First-principles data

| formula | symmetry | system | method | remark | gallium-69 contact hyperfine constant [MHz] | axial hyperfine coupling constant b of ⁶⁹Ga (with A∥ = a + 2b) [MHz] |
|---|---|---|---|---|---|---|
| wurtzite GaN | P63mc | Al on Ga's site next to F on N's site, charge +1, spin 1/2, about Cs symmetry, nucleus: Ga with 3 N at 1.94 Å, with the most spin | DD-PBE0 on HSE06 geometries | this charge is never the stable one; the isotropic part lacks core polarization | 1454 | 77.4 |
| β-gallium(III) oxide | - | Fe–N complex (Fe(Ga)–N(O)), charge +1, spin 5/2, on the Ga site with 6 O at a mean 2.00 Å and the O site with 3 Ga at a mean 1.87 Å, about Cs symmetry, nucleus: Ga with 6 O at 1.93 to 2.07 Å, 3.07 Å from the atom with the most spin, mean of 2 alike | DFT-HSE06 | the isotropic part lacks core polarization | 3.55 | 0.71 |
| InGaZnO4 | P2/m | N on O's site next to a vacancy of In, Ga and Zn ordered in rows, charge -1, spin 1/2, on the In site with 6 O at a mean 2.19 Å and the O site with 1 Ga and 3 In at a mean 2.15 Å, about C1 symmetry, nucleus: Ga with 4 O at 1.83 to 2.09 Å and 1 N at 2.00 Å, 2.0 Å from the atom with the most spin | DD-PBE0 on HSE06 geometries | this charge is never the stable one; the isotropic part lacks core polarization | -75.5 | 2.44 |
| zinc-blende GaAs | F-43m | interstitial Ti, charge +1, spin 3/2, about Td symmetry, nucleus: Ga with 4 As at 2.45 to 2.46 Å, 4.71 Å from the atom with the most spin, mean of 12 alike | r2SCAN on HSE06 geometries | the isotropic part lacks core polarization; in a test radical the isotropic part was over 25% off the all-electron value | 10.4 | 0.30 |
| gallium phosphide (GaP) | - | N–vacancy complex (N(P)–V(Ga)), charge -1, spin 1, about C3v symmetry, nucleus: Ga with 4 P at 2.36 to 2.37 Å, 4.6 Å from the atom with the most spin, mean of 6 alike | r2SCAN on HSE06 geometries | the isotropic part lacks core polarization; in a test radical the isotropic part was over 25% off the all-electron value | -4.85 | -0.18 |
| monoclinic ZrO2 | P21/c | Ga on Zr's site next to Ti on Zr's site, charge 0, spin 1/2, about C1 symmetry, nucleus: Ga with 4 O at 1.90 to 1.99 Å, part of the defect, 2.61 Å from the atom with the most spin | DFT-HSE06 | a lower, rearranged state exists; the isotropic part lacks core polarization | -41.0 | 0.54 |